Computed values

RPBE//rev-vdW-DF2 predicts that the reaction Ru(Me-amd)2(CO)2* → Ru(Me-amd)(CO)2* + Me-amd* on Ru(10-15) precovered with 1.8 Me-amd per nm² (1.69 nm² cell, Me-amd: N,N'-dimethylacetamidinate) (remark: the barrier may be far too high, as the path may not begin at the reactant's lowest pose; it binds differently on the clean surface; the top lies below the separated reactants or products) has a change in transition-state energy from the clean surface, with both energies relative to the gas of 2.76 eV. r²SCAN+rVV10//rev-vdW-DF2 gives the reaction Co(Me-amd)2* + H* → Co(Me-amd)* + HMe-amd* on Co/Si-terminated CoSi(100) precovered with 10.2 H per nm² (1.56 nm² cell, HMe-amd: N,N'-dimethylacetamidine, Me-amd: N,N'-dimethylacetamidinate) (remark: the same calculation in rev-vdW-DF2 missed its lab check on clean surfaces' barriers; the energy of spin polarization is rev-vdW-DF2's; the clean surface was searched harder than the layer; DFT didn't follow the whole path; the slab's lower magnetic state isn't used; the clean surface's cell may differ in width; it binds differently on the clean surface) a change in transition-state energy from the clean surface, with both energies relative to the gas of 1.97 eV. optB88-vdW//rev-vdW-DF2 predicts that the reaction Ni(EtCp)2* → Ni(EtCp)* + (EtCp)* on Al/Ni-terminated NiAl(110) precovered with 4.9 C2H5 per nm² (surface cell area 1.64 nm²) (remark: the same calculation in rev-vdW-DF2 missed its lab check on clean surfaces' barriers; only an estimate, as no saddle converged; the clean surface's value is doubtful) has a change in transition-state energy from the clean surface, with both energies relative to the gas of 1.00 eV. optB88-vdW//rev-vdW-DF2 predicts that the Rh(111) surface step CH3CH2OH(a) → CH2CH2OH(a) + H(a) (1.9 MeCp/nm² preadsorbed) (surface cell area 1.57 nm²) (remark: the same calculation in rev-vdW-DF2 missed its lab check on clean surfaces' barriers; it binds differently on the clean surface; the clean surface's cell may differ in width) has a change in transition-state energy from the clean surface, with both energies relative to the gas of 0.17 eV. rev-vdW-DF2 gives H elimination from adsorbed SiH3CH3 to adsorbed SiH2CH3 on Si-terminated PtSi(011) (lattice axes b < a < c) carrying 7.6 F/nm² (surface cell area 1.58 nm²) (remark: this method missed its lab check on clean surfaces' barriers; the layer has a lower arrangement that the search missed; the saddle has no imaginary mode on a rigid slab; the surface itself rearranges; counts from the reactant's rearranged layer; the top may be too high, as its layer is in a higher form than the reactant's; may include a further rebuilding of the surface; it binds differently on the clean surface) a change in transition-state energy from the clean surface, with both energies relative to the gas of 0.20 eV. r²SCAN+rVV10//rev-vdW-DF2 gives the elementary step SiH2I2* → SiHI2* + H* on the Si termination of tetragonal WSi2(112) at 5.6 nm⁻² I precoverage (surface cell area 1.24 nm²) (remark: the same calculation in rev-vdW-DF2 missed its lab check on clean surfaces' barriers; the layer has a lower arrangement that the search missed; the barrier may be too high, as the path starts above the reactants' lowest state; the surface itself rearranges; the layer rearranges into a higher form than its reference, and a lower one may exist; may include a further rebuilding of the surface; a lower path, on which other bonds change too, may exist; it binds differently on the clean surface) a change in transition-state energy from the clean surface, with both energies relative to the gas of 2.38 eV. rev-vdW-DF2 gives the reaction AlH(CH3)2* → Al(CH3)2* + H* on Al-terminated Al3Ti(110) precovered with 8.6 Br per nm² (1.4 nm² cell) (remark: this method missed its lab check on clean surfaces' barriers; the layer has a lower arrangement that the search missed; the surface itself rearranges; counts from the reactant's rearranged layer; may include a further rebuilding of the surface; a lower path, on which other bonds change too, may exist; it binds differently on the clean surface) a change in transition-state energy from the clean surface, with both energies relative to the gas of 0.55 eV. rev-vdW-DF2 predicts that the reaction HCHO* → HCO* + H* on Ir(111) precovered with 2.9 CH2CHCH2 per nm² (1.03 nm² cell) (remark: this method missed its lab check on clean surfaces' barriers; the saddle is mainly another motion than the bond's breaking; the clean surface's value is doubtful) has a change in transition-state energy from the clean surface, with both energies relative to the gas of -0.05 eV. r²SCAN+rVV10//rev-vdW-DF2 gives the loss of one F atom from adsorbed MoF6 to the Mo(110) surface, leaving MoF5* and F*, at a CO precoverage of 10.7 per nm² (surface cell area 1.12 nm²) (remark: the same calculation in rev-vdW-DF2 missed its lab check on clean surfaces' barriers; it binds differently on the clean surface; the clean surface's value is doubtful) a change in transition-state energy from the clean surface, with both energies relative to the gas of 2.04 eV. optB88-vdW//rev-vdW-DF2 predicts that the step Si3H8* + Br* -> SiH3SiH2SiH2* + HBr* on Si-terminated tetragonal MoSi2(112) at 6.5 Br per nm² precoverage (surface cell area 1.24 nm²) (remark: the same calculation in rev-vdW-DF2 missed its lab check on clean surfaces' barriers; the layer has a lower arrangement that the search missed; the barrier may be too high, as the path starts above the reactants' lowest state; the surface itself rearranges; the layer rearranges into a higher form than its reference, and a lower one may exist) has a change in transition-state energy from the clean surface, with both energies relative to the gas of 1.74 eV. optB88-vdW//rev-vdW-DF2 gives the reaction H2* + Cl* → HCl* + H* on Ni-terminated δ-Ni2Si(100) (axes b < a < c) precovered with 5.7 Cl per nm² (surface cell area 1.05 nm²) (remark: the same calculation in rev-vdW-DF2 missed its lab check on clean surfaces' barriers; the clean surface's value is doubtful) a change in transition-state energy from the clean surface, with both energies relative to the gas of 0.30 eV. rev-vdW-DF2 gives the reaction Ti(N(CH3)2)2Cl2* → Ti(CH3NCH2)(N(CH3)2)Cl2* + H* on Al-terminated γ-TiAl(110) precovered with 5.8 C2H5 per nm² (1.37 nm² cell) (remark: this method missed its lab check on clean surfaces' barriers; the surface itself rearranges; may include a further rebuilding of the surface; it binds differently on the clean surface) a change in transition-state energy from the clean surface, with both energies relative to the gas of 2.42 eV. optB88-vdW//rev-vdW-DF2 predicts that the reaction SiH2Cl2* → SiHCl2* + H* on Si-terminated CoSi2(111) precovered with 2.7 Me-amd per nm² (1.49 nm² cell, Me-amd: N,N'-dimethylacetamidinate) (remark: the same calculation in rev-vdW-DF2 missed its lab check on clean surfaces' barriers; the layer has a lower arrangement that the search missed; the clean surface's cell may differ in width; the clean surface's value is doubtful; it binds differently on the clean surface) has a change in transition-state energy from the clean surface, with both energies relative to the gas of -0.80 eV. optB88-vdW//rev-vdW-DF2 gives the reaction RuCp2* → Ru(cyclo[CCHCHCHCH])(Cp)* + H* on Al-terminated RuAl(100) precovered with 16.1 H per nm² (1.61 nm² cell) (remark: the same calculation in rev-vdW-DF2 missed its lab check on clean surfaces' barriers; the barrier may be too high, as the path starts above the reactants' lowest state; the barrier may be too low, as DFT didn't follow the whole path; it binds differently on the clean surface) a change in transition-state energy from the clean surface, with both energies relative to the gas of -1.31 eV. RPBE//rev-vdW-DF2 gives the reaction SiH3Cl* → SiH3* + Cl* on Ni/Si-terminated NiSi(111) precovered with 1.7 CH2CHCH2 per nm² (1.16 nm² cell) (remark: the clean surface was searched harder than the layer; it binds differently on the clean surface) a change in transition-state energy from the clean surface, with both energies relative to the gas of -0.28 eV. optB88-vdW//rev-vdW-DF2 gives loss of H from Rh(CH2CHCH2)(CO)2* giving Rh(CH2CHCH)(CO)2* + H* on Si-terminated MnP-type RhSi(011), axes b < a < c, pre-dosed with 12.6 Si per nm² (surface cell area 1.58 nm²) (remark: the same calculation in rev-vdW-DF2 missed its lab check on clean surfaces' barriers; the surface itself rearranges; the search may have missed a lower arrangement of the layer; it binds differently on the clean surface) a change in transition-state energy from the clean surface, with both energies relative to the gas of 0.58 eV. RPBE//rev-vdW-DF2 gives the step NiCl* → Ni* + Cl* on the Si-terminated NiSi2(111) surface with a Ni precoverage of 15.6 nm⁻² (surface cell area 1.15 nm²) (remark: the saddle has no imaginary mode on a rigid slab; the clean surface was searched harder than the layer) a change in transition-state energy from the clean surface, with both energies relative to the gas of 0.20 eV. optB88-vdW//rev-vdW-DF2 gives the reaction SiI2* → SiI* + I* on Si-terminated NbSi2(10-12) precovered with 15.6 Si per nm² (1.53 nm² cell) (remark: the same calculation in rev-vdW-DF2 missed its lab check on clean surfaces' barriers; the layer has a lower arrangement that the search missed; the surface itself rearranges; the layer is metastable; the clean surface's value is doubtful) a change in transition-state energy from the clean surface, with both energies relative to the gas of -0.58 eV. rev-vdW-DF2 gives the reaction Ti(N(CH3)2)3(Cp)* → Ti(cyclo[CCHCHCHCH])(N(CH3)2)3* + H* on Si-terminated C54-TiSi2(111) precovered with 13.2 H per nm² (surface cell area 1.82 nm²) (remark: this method missed its lab check on clean surfaces' barriers; the layer has a lower arrangement that the search missed; the surface itself rearranges; counts from the reactant's rearranged layer; the top may be too high, as its layer is in a higher form than the reactant's; the search may have missed a lower arrangement of the layer; may include a further rebuilding of the surface; the clean surface was searched harder than the layer; it binds differently on the clean surface) a change in transition-state energy from the clean surface, with both energies relative to the gas of 0.55 eV. RPBE//rev-vdW-DF2 predicts that the reaction SiH4* + I* → SiH3* + HI* on Si-terminated TaSi2(10-12) precovered with 6.5 I per nm² (surface cell area 1.53 nm²) (remark: the barrier may be far too high, as the path may not begin at the reactant's lowest pose; the surface itself rearranges; the search may have missed a lower arrangement of the layer; it binds differently on the clean surface) has a change in transition-state energy from the clean surface, with both energies relative to the gas of 2.41 eV. optB88-vdW//rev-vdW-DF2 predicts that the reaction Cu(hfac)(vtms)* → Cu(vtms)* + hfac* on Al-terminated θ-CuAl2(001) precovered with 13.7 H per nm² (1.83 nm² cell, hfac: hexafluoroacetylacetonate, vtms: vinyltrimethylsilane, SiC5H12) (remark: the same calculation in rev-vdW-DF2 missed its lab check on clean surfaces' barriers; the surface itself rearranges; the layer rearranges into a higher form than its reference, and a lower one may exist; may include a further rebuilding of the surface; it binds differently on the clean surface) has a change in transition-state energy from the clean surface, with both energies relative to the gas of 0.48 eV. RPBE//rev-vdW-DF2 gives the bond scission step AlH(CH3)2* → Al(CH3)2* + H* on the Al/Ir-terminated (110) facet of IrAl at an initial coverage of 9.8 F* per nm² (surface cell area 1.02 nm²) (remark: the layer has a lower arrangement that the search missed; the saddle has no imaginary mode on a rigid slab; the surface itself rearranges; the layer rearranges into a higher form than its reference, and a lower one may exist; the search may have missed a lower arrangement of the layer; may include a further rebuilding of the surface; the clean surface was searched harder than the layer; the clean surface's value is doubtful; it binds differently on the clean surface) a change in transition-state energy from the clean surface, with both energies relative to the gas of -0.91 eV. RPBE//rev-vdW-DF2 predicts that the reaction MoOBr* → MoBr* + O* on Si-terminated Mo3Si(110) precovered with 17.7 Si per nm² (1.35 nm² cell) (remark: the saddle has no imaginary mode on a rigid slab; the search may have missed a lower arrangement of the layer) has a change in transition-state energy from the clean surface, with both energies relative to the gas of -0.40 eV. RPBE//rev-vdW-DF2 gives H elimination from adsorbed SiH2Cl2 to adsorbed SiHCl2 on Si-terminated IrSi(011) (lattice axes b < a < c) carrying 10.2 F/nm² (surface cell area 1.57 nm²) (remark: the layer has a lower arrangement that the search missed; the surface itself rearranges; counts from the reactant's rearranged layer; the search may have missed a lower arrangement of the layer; may include a further rebuilding of the surface; it binds differently on the clean surface) a change in transition-state energy from the clean surface, with both energies relative to the gas of 1.19 eV.